Simulation summary

Within r2SCAN meta-GGA, the Al6Re(111) surface in Cmcm (Al-terminated, with Al and 2 Al beneath) is found to have an outer atoms move out from slab middle (Al) of -0.15 Å.
Within r²SCAN+rVV10 with HSE06 band edges, the point defect V_{Hg} in Cd2HgTe2Se in Cmc2_1 (growth conditions giving the lowest defect formation energy) is found to have a formation energy with Fermi level in mid gap of 1.37 eV.
The point defect Cd_{Se} in BeCdSe2 in Pna2_1 (Wyckoff position 4a (0.05, 0.6, 0.66)) was studied in r²SCAN with HSE06 band edges, where its transition level above valence band (+2/+1) equals 1.58 eV, its transition level below conduction band (+2/+1) equals 1.24 eV, its transition level above valence band (+1/0) equals 1.91 eV, its transition level below conduction band (+1/0) equals 0.90 eV, its transition level above valence band (0/-1) equals 2.50 eV and its transition level below conduction band (0/-1) equals 0.32 eV.
the ReCaSr2O6(001) surface in P2_1/c (O-terminated, with 2 Sr beneath) was studied in r2SCAN meta-GGA, where its work function equals 2.2 eV.
Within r2SCAN meta-GGA, the InAgP2O7(001) surface in P2_1/c (terminated by half a layer of In, with Ag, O, 2 O, 2 O, O, O, P, P, P, P, O, O, 2 O, 2 O, O, Ag, 2 In and Ag beneath) is found to have an outer atoms move out from slab middle (In) of -1.42 Å.
Within HSE06 hybrid DFT, the (Be_{B} + Be_{B}) complex in hexagonal BN is found to have a binding energy (positive if they attract) (Fermi level at the valence band's top) of 0.63 eV, a binding energy (positive if they attract) (Fermi level at mid-gap) of -1.21 eV, a binding energy (positive if they attract) (Fermi level at the conduction band's bottom) of -1.21 eV and a binding energy (positive if they attract) (between neutral defects) of 0.61 eV.
Within HSE06 hybrid DFT, migration of the iron interstitial in WS2 in P6_3/mmc (bulk 2H, q=+1, unpaired electrons: 3) is found to have a migration barrier (within the (0 0 1) plane) of 0.40 eV.
the VTi2O4(010) surface in Fdd2 (terminated by 2 O, with Ti2V beneath, from the bulk band edges) was studied in HSE06 hybrid DFT, where its ionization energy equals 4.5 eV.
Cu vacancy in Cu2InGaTe2Se2 in C2 (site 2b at 0 0.27 0.5) was studied in HSE06 hybrid DFT, where its transition level above valence band (0/-1) equals 0.03 eV and its transition level below conduction band (0/-1) equals 0.94 eV.
Co migration by the interstitial mechanism in Y3Al5O12 (garnet, charge 0, unpaired electrons: 1) was studied in RPA+ on HSE06's orbitals (remark: this method missed its lab check), where its migration barrier (in all three dimensions) equals 0.37 eV.
The point defect H_{i} in InMg2LiSe4 in Pmn2_1 (growth conditions giving the lowest defect formation energy) was studied in r²SCAN+rVV10 with HSE06 band edges, where its formation energy with Fermi level at valence band top (charge +1) equals -0.04 eV and its formation energy with Fermi level at valence band top (charge -1) equals 3.96 eV.
Within r²SCAN with HSE06 band edges, the point defect H_{i} in chalcopyrite ZnSiAs2 in I-42d is found to have a transition level above valence band (+1/-1) of 0.79 eV and a transition level below conduction band (+1/-1) of 0.98 eV.